{"formula": "α-cristobalite SiO2(101) with 4.9 F per nm²", "case": "etch step (*O)2SiF2 + Cl(g) → (*O)SiClF2 + *O• (Cl• breaking the Si-O back bond, from the Si side; once the site has reacted with 1 HF), 1.63 nm² cell", "xc": "HSE06-D3(BJ)//r²SCAN+rVV10 with a CCSD(T) cluster correction", "remark": "this method missed its lab check on barriers; semilocal DFT tends to lower or remove radicals' barriers", "E(TS) − E(adsorbed state) [eV]": 2.06, "Eb,rev [eV]": 0.70, "maximum energy climb along the reaction path, from any state to a later one [eV]": 2.06}